## CdHg3S3Se3Zn2 (space group P31m)
PET-OMAD-S (machine-learned potential) results
remark: without LO-TO splitting
highest zone-center phonon frequency: 294 cm-1

## As2Te3, sheet, -1.5% uniaxial strain along a shortest lattice vector
PBEsol+D3(BJ) results
calculated band gap: 0.7 eV

## RuRhGa2 (space group Fm-3m)
LDA results
density of states within about 0.2 eV of the Fermi level: 0.273 states/eV per atom
mean Fermi velocity: 7.817 10⁵ m/s
shear modulus (Hill average): 106.0 GPa
Young's modulus (Hill average): 275.5 GPa
elastic constant C11: 369.2 GPa
elastic constant C12: 160.0 GPa

## spinel tricobalt tetrasulfide, +2.25% biaxial strain in the (001) plane
MACE-MPA-0 (machine-learned potential) results
lowest optical phonon at the zone centre (negative if imaginary): 107.4 cm⁻¹

## BeS2 (beryllium sulfide) (space group Cccm), +4.5% biaxial strain in the (001) plane, other dimensions held
PBE+D3 results
mean electron effective mass: 0.28 m_e

## PbNiCo2O4 (lead nickel cobalt oxide) (space group P2/m)
PET-MAD-S 1.6 (machine-learned potential) results
shear modulus (Hill average): 82.84 GPa
Young's modulus (Hill average): 217.0 GPa

## Co3Pd2Si10 (cobalt palladium silicide) (space group C2/m)
MACE-MPA-0 (machine-learned potential) results
shear modulus (Hill average): 50.11 GPa
Young's modulus (Hill average): 137.1 GPa
elastic constant C11: 238.5 GPa
elastic constant C12: 131.0 GPa
elastic constant C13: 144.1 GPa
elastic constant C33: 245.1 GPa

## AlIMgSe2 (space group P2/m), +5.4% shear strain between [001] and [010]
TPSS results
energy relative to the unstrained cell: 2.690 meV/atom
shear stress: 0.581 GPa